Simulation summary

Formula & Case & Method & Remark & Result \\
\hline
low-density amorphous structure of InGaZnO$_{4}$ at 5.53 grams per cubic centimetre & O atom (neighbours Ga at 1.84 Å (which has 3 O), Zn at 1.94 Å (4 O), Zn at 1.95 Å (4 O), Zn at 2.36 Å (5 O); 3.33 Å from the defect) at an O vacancy (charge 0; the missing O was bonded to 2 Ga and 3 Zn; nearest metals Zn at 1.7 Å, Ga at 1.7 Å, Ga at 2.3 Å, Zn at 2.4 Å and Zn at 2.5 Å), broadening of 1 eV, energy axis shifted so the ZnO peak matches experiment & r2SCAN with half a core hole & not checked against measurements; a learned potential made the glass & cross section at the 1st of 3 maxima in the O K-edge NEXAFS spectrum 1.20 Mb; O K-edge XAS peak cross-section (peak 2 of 3) 0.96 Mb; oxygen K-edge X-ray absorption cross section at peak 3 of 3 0.49 Mb \\
bond scission step CF3C(O)CHC(CF3)O* → CF$_{3}$C(O)CC(CF$_{3}$)O* + H* on Ru(0001) & hfac: hexafluoroacetylacetonate & harmonic transition-state theory on RPBE//rev-vdW-DF2 & - & lg(k$_{fwd}$/s⁻¹) at 200 °C 7.2; lg(k$_{fwd}$/s⁻¹) at 300 °C 8.4; lg(k$_{fwd}$/s⁻¹) at 400 °C 9.2; base-10 logarithm of the per-site reverse rate constant in s⁻¹ at 300 °C and unit coverages 5.4 \\